* Fe₇PtZr₈F₄₈ (C2/m): r²SCAN+U formation energy -3.4 eV atom⁻¹
* Cs3Cu3Mg2CdTe6 (F222): HSEsol formation energy -0.8 eV atom⁻¹
* Ni(NO₃)₂ (P3₂21): r²SCAN+U+rVV10 formation energy -0.5 eV atom⁻¹; vs measured: Ni(NO3)2 (phase not stated): formation enthalpy = -428 kJ/mol
* BaLaScIrSiO3 (P4/nmm): DFT (r2SCAN) formation energy -2.7 eV atom⁻¹
* CoSbSe (Pbca): r²SCAN+rVV10 formation energy -0.3 eV atom⁻¹
* LiBiCuSbS4 (Pmn21): r²SCAN+D4 formation energy -0.6 eV atom⁻¹
* RbMo3O9 (C2): hybrid DFT (HSE06) formation energy -1.9 eV atom⁻¹
* β′-MoO₃ (P2₁/c): r²SCAN+U formation energy -1.9 eV atom⁻¹; vs measured: MoO3 (orthorhombic MoO3 type, Pnma): formation enthalpy = -180.3 kcal/mol (298 K)